Calculated properties

r²SCAN gives Ba3Sr8Ca (space group P-31m) a log moment slope with log volume of -0.15 and a hydrostatic bulk modulus of 11.0 GPa. r2SCAN+rVV10 gives monoclinic Cu2AsF6 (space group C2/c) a formation energy of -1.81 eV/atom. r2SCAN+rVV10 shifted to the HSE06 gap gives tetragonal Cs2NbSCl5 (space group I4mm) an onset of direct absorption at 1 per μm of 3.58 eV, a calculated onset above band gap of 0.58 eV, an onset of direct absorption at 10 per μm of 3.72 eV, a direct absorption at 589 nm of 0.00 per μm and an efficiency of an ideal solar cell 0.5 μm thick by direct absorption of 1.4 %. r²SCAN predicts that hexagonal Pt2NbGa (space group P63/mmc) has a volume of 16.4 Å³/atom. r2SCAN+rVV10 gives orthorhombic AgSeH (space group Aem2) a hole mass (along b) of 0.28 m_e, a hole mass (along c) of 0.54 m_e and a hole mass (along a) of 1.0 m_e. r²SCAN gives monoclinic IrPd2Pt3 (space group C2/m) a volume of 14.9 Å³/atom. r²SCAN gives orthorhombic CaLaCu3 (space group Cmcm) a width of hyperbolic range of 0.00 eV and a mean interband ε2 from 800 to 2500 nm of 45. r2SCAN+rVV10 gives monoclinic K3NpBr6 (space group P21/c) a magnetisation of 0.13 T.